Crystal & System & Method & Mean Bader net atomic charge on yttrium [e] & Mean Bader net atomic charge on zirconium [e] & Mean Bader net atomic charge on oxygen [e] \\
\hline
vacancy-compensated Y-doped ZrO₂ (monoclinic, P21/c) with 6.25% Y on cation sites and 1.56% vacancies on O sites & clamped to the polar phase's (001) plane at 0% biaxial strain, in its own lowest orientation, one quasi-random Zr30Y2O63 cell & r2SCAN+rVV10 & 2.24 & 2.68 & -1.35 \\